Task: estimate the r2SCAN+rVV10 result for triclinic C$_{4}$H$_{11}$NO$_{6}$P$_{2}$ [P$\bar{1}$].
Answer: mean net atomic charge of C from Bader analysis -0.16 e, mean net atomic charge of H from Bader analysis 0.31 e, mean net atomic charge of P from Bader analysis 3.66 e, mean net atomic charge of O from Bader analysis -1.50 e and mean net atomic charge of N from Bader analysis -1.10 e

Task: estimate the DFT (r2SCAN) result for tetragonal Zr$_{3}$Mn$_{2}$Ag [P4/mmm].
Answer: stiffness matrix element C$_{11}$ 147 GPa, stiffness matrix element C$_{12}$ 38.0 GPa, stiffness matrix element C$_{13}$ 80.9 GPa, stiffness matrix element C$_{33}$ 110 GPa, stiffness matrix element C$_{44}$ 61.9 GPa and stiffness matrix element C$_{66}$ 31.1 GPa

Q: What does DFT (r2SCAN) give for triclinic Eu$_{2}$(AsO$_{4}$)(CO$_{3}$) [P$\bar{1}$]?
A: The magnetic moment is 1.18 μB/atom.

Q: What does r2SCAN+rVV10 give for ZnTi2Sn2O7 [C2/c]?
A: The Zn 3d orbital occupancy per atom is 9.9, the Zn 3d-band center vs. VBM (occupied states) is -4.88 eV, the Ti 3d orbital occupancy per atom is 2.1, the Ti 3d-band center vs. VBM (occupied states) is -3.45 eV, the Sn 5s orbital occupancy per atom is 1.6 and the Sn 5s-band center vs. VBM (occupied states) is -3.49 eV.

Task: estimate the DFT (r2SCAN) result for rhombohedral MgTiNi$_{2}$Sn$_{2}$ [R3m].
Answer: ⟨V$_{Bader}$⟩(Mg) 6.1 Å3, ⟨V$_{Bader}$⟩(Ti) 11.4 Å3, ⟨V$_{Bader}$⟩(Ni) 19.0 Å3 and ⟨V$_{Bader}$⟩(Sn) 26.1 Å3

Q: What does DFT (r2SCAN) give for tetragonal La$_{12}$Fe$_{3}$In$_{2}$ [I4/mmm]?
A: The La 5d orbital occupancy per atom is 2.2, the occupied La 5d band centre relative to E$_{F}$ is -1.33 eV, the La 4f orbital occupancy per atom is 0.1, the occupied La 4f band centre relative to E$_{F}$ is -0.99 eV, the Fe 3d orbital occupancy per atom is 6.6 and the occupied Fe 3d band centre relative to E$_{F}$ is -2.60 eV.

Task: estimate the DFT (r2SCAN) result for hexagonal Ti$_{4}$InGeN$_{2}$ [P$\bar{6}$m2].
Answer: bulk modulus K 164 GPa

Task: estimate the DFT (r2SCAN) result for orthorhombic ZrTi$_{5}$ [Cmmm].
Answer: Zr 4d projected DOS at the Fermi level (states/eV per Zr atom) 1.12 and Ti 3d projected DOS at the Fermi level (states/eV per Ti atom) 1.17

Q: What does hybrid DFT (HSE06) give for ZnNiGeO4 [P4122]?
A: The largest magnitude of the magnetisation integrated over one Ni-centred atomic sphere is 1.70 μ_B.

Task: estimate the r2SCAN+rVV10 result for monoclinic Ge$_{2}$AsTe$_{4}$ [C2/m].
Answer: d$_{NN}$(Ge–Te) 2.81 angstrom and d$_{NN}$(As–Te) 2.88 angstrom

Q: What does DFT (r2SCAN) give for Ba5Bi5O13 [C2]?
A: The E_above_hull is 57 meV/atom, the cohesive energy of the solid is 4.56 eV per atom, the mass per unit volume is 7.66 g/cm^3 and the formation energy E$_{f}$ calculated with spin–orbit coupling (SOC) is -1.925 eV per atom.

Task: estimate the DFT (r2SCAN) result for triclinic Au$_{7}$Al$_{2}$Sn$_{2}$ [P$\bar{1}$].
Answer: volume 19.5 Å^3/atom

Task: estimate the DFT (r2SCAN) result for Y3PdSi3 [C2/m].
Answer: V$_{zz}$ at the Pd nucleus 5.48 ×10²¹ V/m², Pd quadrupolar asymmetry parameter η$_{Q}$ 0.04, modulus of the palladium nuclear quadrupole coupling e²Qq/h 87.4 MHz and highest NQR transition frequency for Pd 26.2 MHz

Task: estimate the DFT (r2SCAN) result for cubic Fr$_{2}$NaGdF$_{6}$ [Fm$\bar{3}$m].
Answer: magnitude of m$_{s}$(Gd) with SOC 6.81 μ_B and total spin magnetization with SOC 6.97 μB per formula unit

Task: estimate the DFT (r2SCAN) result for C-type Pr$_{2}$O$_{3}$.
Answer: mean net atomic charge of Pr from Bader analysis 2.17 e and mean net atomic charge of O from Bader analysis -1.45 e

Q: What does DFT (r2SCAN) give for hexagonal Zr$_{4}$InPN$_{2}$ [P$\bar{6}$m2]?
A: The Zr 4d projected DOS at the Fermi level (states/eV per Zr atom) is 0.45, the In 5s projected DOS at the Fermi level (states/eV per In atom) is 0.024, the In 5p projected DOS at the Fermi level (states/eV per In atom) is 0.18, the P 3p projected DOS at the Fermi level (states/eV per P atom) is 0.074 and the N 2p projected DOS at the Fermi level (states/eV per N atom) is 0.053.